First-principles data

Within HISS, O-vacancy defect in a-InGaZnO4 cooled at 270 K ps⁻¹ (number of atoms: 168, sample index: 1, Fermi level: CBM, reference: ½O2) (remark: a learned potential made the glass; not checked against measurements; corrected for the glass's own relaxation) is found to have a lowest defect formation energy over all sites, charge state +2 of 3.18 eV.
Within rev-vdW-DF2, Ta(NH2)I5(ads) on nitrogen-terminated ε-TaN(10-11) (remark: some starts fell apart, so it may be short-lived) is found to have a minimum adsorbate–surface I–Ta distance of 2.85 angstrom, a longest Ta–I bond in the adsorbed species of 3.38 angstrom, an intra-adsorbate Ta–N bond length of 1.94 angstrom and an intra-adsorbate N–H bond length of 1.02 angstrom.
Within scalar-relativistic MP2, an isolated pair of neutral S and Os atoms (lowest electronic state found, relative to the separate atoms) (remark: not checked against measurements; lacks spin-orbit coupling, which matters here) is found to have an energy relative to the separated atoms at R = 1.8 Å of -3.563 eV and an energy relative to the separated atoms at R = 2 Å of -4.348 eV.
Within r2SCAN with semicore states, a Ga atom (bonded to 5 O at 1.92 to 1.99 Å) (the lower in coupling of 2 such) in amorphous Ga2O3 (a-Ga2O3) (quenched structure 2, no defects) (remark: such values missed their lab check; a learned potential made the glass) is found to have a gallium-71 quadrupolar coupling C_Q of -14.9 MHz.
One sulfur atom captured by a single vacancy in cubic Rh (elemental rhodium) (space group Fm-3m, #225) (sulfur with 8 Rh in its first coordination shell) was studied in r2SCAN (remark: not checked against measurements), where its vacancy trapping energy of interstitial sulfur neglecting zero-point energy (positive when trapping is favorable) equals 2.72 eV and its E_bind(S_i–vacancy) incl. ZPE (attraction positive) equals 2.78 eV.
Within binary-encounter-Bethe (BEB) theory on Hartree-Fock orbitals with an ωB97M-V threshold, gaseous MoHF4 (name: tetrafluorohydridomolybdenum) (remark: not checked against measurements; Hartree-Fock's electronic state may differ from DFT's) is found to have a total ionization cross section at an incident electron energy of 12 eV of 0.0502 Å², a total ionization cross section at an incident electron energy of 15 eV of 0.146 Å², a total ionization cross section at an incident electron energy of 20 eV of 0.757 Å², a total ionization cross section at an incident electron energy of 30 eV of 3.10 Å², a total ionization cross section at an incident electron energy of 50 eV of 5.70 Å² and a total ionization cross section at an incident electron energy of 70 eV of 6.88 Å².
Within HSE06 on r2SCAN geometries, an O atom (bonded to 2 In and 1 Ga; 2.91 Å from the defect) at an O vacancy holding two H (charge +2; as one H on metal and a hydroxyl; the missing O was bonded to 3 In and 1 Ga; nearest metals In at 2.1 Å, Ga at 2.1 Å, In at 2.4 Å, In at 2.6 Å and In at 3.3 Å) in amorphous indium-gallium oxide (2:1 In:Ga) (remark: such values missed their lab check; a learned potential made the glass) is found to have an electric quadrupole coupling constant C_Q of the O-17 nucleus of 5.74 MHz.
ruthenium thermal ALD on the Ru(0001) surface by alternating RuH2(PF3)4 and (CH3)2NNH2 pulses (doses: 10 Pa for 2 s then 100 Pa for 10 s, with 5 s purges) was studied in a mean-field microkinetic model on rev-vdW-DF2 (worse than guessing on published processes) (remark: this model missed its lab check; no growth of Ru, with solid C favoured; that may be false, as this functional puts deposition too far uphill), where its net Ru atom uptake per ALD cycle at 100 °C equals 0.00 atoms/nm².